## tetragonal Cu8Si in I4/mmm, (301) face
r2SCAN meta-GGA results
remark: on (301), C next to Cu, O to Cu and Si
E_ads(dissociated CO2, adjacent fragments, r2SCAN): -0.17 eV

## tetragonal HgZnSn2Sb4 in I-4
r2SCAN+rVV10 results
proportion of the equilibrium crystal habit covered by {001} faces: 1.3 %

## monoclinic Ba3In2(PO4)4 in P21/c, (010) face
r2SCAN meta-GGA results
surface formation energy: 0.76 J/m²

## orthorhombic ZnAl4S7 in Pmn21, V(S)
the study of a defect in DD-RSH-CAM (on r2SCAN+rVV10's structures) results
depth of the deepest CTL from the closest band edge (DD-RSH-CAM functional): 1.92 eV
anion vacancy donor level below the conduction band minimum (DD-RSH-CAM): 3.28 eV